V_O + N near the interface of a-Al2O3 on a-InGaZnO4, 5.1 Å into the amorphous Al2O3 from interface 1; HSE06 (remark: one site in one model; a nearby site is lower; a lower state of another sort isn't counted; a lower structure may be missing; not checked against measurements); detachment energy of nitrogen as a free atom when the Fermi level lies at the valence band edge of amorphous InGaZnO4: 0.74 eV; energy required to remove the N atom to a free atom, with the Fermi level at midgap of amorphous InGaZnO4: 2.05 eV; N binding energy with E_F at the conduction band edge of a-InGaZnO4 (free-atom reference, positive = bound): 4.84 eV
an O vacancy with added N near the interface of amorphous SiO2 on amorphous InGaZnO4 (model 2), 1.8 Å into the amorphous SiO2 from interface 2; HSE06 (remark: one site in one model; not checked against measurements); dissociation energy for release of a free N atom, defect charge q = +2 in both initial and final states: 1.36 eV; dissociation energy for release of a free N atom, defect charge q = +1 in both initial and final states: 3.62 eV; dissociation energy for release of a free N atom, defect charge q = 0 in both initial and final states: 4.20 eV; detachment energy of nitrogen as a free atom when the Fermi level lies at the valence band edge of amorphous InGaZnO4: 1.89 eV; energy required to remove the N atom to a free atom, with the Fermi level at midgap of amorphous InGaZnO4: 1.54 eV; N binding energy with E_F at the conduction band edge of a-InGaZnO4 (free-atom reference, positive = bound): 4.36 eV